DFT results

Ru-Pt compound Ru5Pt4 (I4/mmm, tetragonal), Cu replacing Pt, 1 out of 12 by GGA-PBEsol → substitutional energy 0.79 eV
Cu2PSe4 (I-42m, tetragonal), I replacing Se, 1 out of 20 by HSE (remark: doubtful: it includes the strain energy of another functional's geometry) → substitutional energy -0.21 eV
bcc V, substitutional As, 1 out of 32 by r²SCAN → substitutional energy -1.59 eV
Sr2Ru2As2N (C2/m, monoclinic), Sb replacing As, 1 out of 8 by r²SCAN → substitutional energy 0.69 eV
Sn5Ge7 (tin germanide) (P3, trigonal), Bi replacing Sn (next to 1 Ge and 3 Sn), 1 out of 15 by r²SCAN → substitutional energy 0.64 eV
WAlO4 (C2/m), As substituting for O (site 3 of 3), 1 in 24 by r²SCAN → substitutional energy 9.85 eV
KNbO3 (Amm2), Cs substituting for K, 1 in 6 by HSE → substitutional energy 1.43 eV
Ca4BiTe2I (I4/mmm, tetragonal), Ge replacing Bi, 1 out of 4 by HSE (remark: doubtful: it includes the strain energy of another functional's geometry) → substitutional energy 1.72 eV
SnC2O4 (C2/c), P substituting for C, 1 in 12 by N12 (remark: doubtful: it includes the strain energy of another functional's geometry) → substitutional energy 0.28 eV
Ta-W-Ru compound Ta4WRu3 (I4/mmm, tetragonal), Zr replacing Ta, 1 out of 16 by r²SCAN → substitutional energy -0.45 eV
SnGeTe2 (Pm, monoclinic), Pb replacing Ge (site 2 of 2), 1 out of 8 by LDA (remark: doubtful: it includes the strain energy of another functional's geometry) → substitutional energy -0.53 eV
Na3TeF (R-3m, rhombohedral), Sb replacing Te, 1 out of 7 by GGA-PBEsol → substitutional energy 2.52 eV
ramsdellite-type TiO2, Au replacing Ti, 1 out of 8 by HSE → substitutional energy 11.57 eV
NaFeSO4F (P-1, triclinic), Se replacing O (site 4 of 4), 1 out of 16 by GGA-PBEsol → substitutional energy 3.50 eV
Au-Ag-In compound AuAg15In4 (P4/mmm, tetragonal), Ga replacing In (site 2 of 2), 1 out of 8 by r2SCAN+D3(BJ)-ATM+SOC (remark: doubtful: it includes the strain energy of another functional's geometry) → substitutional energy 0.33 eV
Co2Al5 (P63/mmc), Mo substituting for Al (next to 6 Al and 6 Co), 1 in 20 by WC (remark: doubtful: it includes the strain energy of another functional's geometry) → substitutional energy 1.49 eV
Pd2Si (palladium silicide) (P31m, trigonal), Sc replacing Pd (4-fold site), 1 out of 18 by HSE (remark: doubtful: it includes the strain energy of another functional's geometry) → substitutional energy 0.93 eV
Ge2SSe (P3m1, trigonal), As replacing S (site 1 of 3), 1 out of 12 by GGA-PBEsol (remark: doubtful) → substitutional energy 0.76 eV
Ta2CN (P-6m2), S substituting for C, 1 in 8 by GGA-PBEsol → substitutional energy -1.13 eV
SO3 (P2_1/c, monoclinic), Br replacing O (site 1 of 3), 1 out of 24 by r²SCAN (remark: doubtful: it includes the strain energy of another functional's geometry) → substitutional energy 2.54 eV
moncheite (PtTe2), Ca replacing Pt, 1 out of 18 by LDA (remark: doubtful: it includes the strain energy of another functional's geometry) → substitutional energy -0.17 eV
Hf2Si (I4/mcm), Rh substituting for Si, 1 in 8 by PET-OMat-S (machine-learned potential) → substitutional energy 0.83 eV
Ba2Mg4Sn3Ge (barium magnesium tin germanide) (C222, orthorhombic), Cd replacing Mg (site 3 of 3), 1 out of 12 by r²SCAN → substitutional energy 0.21 eV
Y5Ge6 (Cmmm), Sn substituting for Ge (9-fold site), 1 in 18 by MACE-MPA-0 (machine-learned potential) → substitutional energy 0.48 eV